Compound & Case & Method & Remark & Result \\
\hline
amorphous InGaZnO$_{4}$ quenched at 3 K/ps & Ga atom (neighbours O at 1.83, 1.86 and 1.86 Å; H at 1.61 Å; nearest metal Zn at 2.85 Å; 1.61 Å from the defect) at an O vacancy holding one H (charge -1; as H on metal; the missing O was bonded to 1 Ga and 2 Zn; nearest metals Ga at 1.8 Å, Zn at 2.0 Å, Zn at 2.7 Å, Ga at 3.0 Å and Ga at 3.3 Å) & LAK on r²SCAN geometries & such values missed their lab check; a learned potential made the glass; metals trap two of the electrons, and in HSE06 such forms are almost never as stable as charge +1; includes a lasting rearrangement of the glass & quadrupole coupling C_Q of ⁷¹Ga 12.2 MHz; field-gradient asymmetry η 0.20 \\
hydroxylated α-Al$_{2}$O$_{3}$(0001) slab carrying 15.3 bridging OH groups per square nanometer of surface & C atom (in C9H21O3Ti; bonded to 3 H and C; one of 6 alike) of the adsorbed product of the step O-H* + Ti(OiPr)4 → O-Ti(OiPr)3* + iPrOH, adsorbed at a surface density of 0.73 × 10¹⁴ per cm² & PBEsol ΔSCF on r²SCAN+rVV10 geometries & not checked against measurements; the product may have lower forms & core-level C 1s binding-energy shift (relative to C bonded to 3 H and C in gaseous Ti(OiPr)4) -1.24 eV \\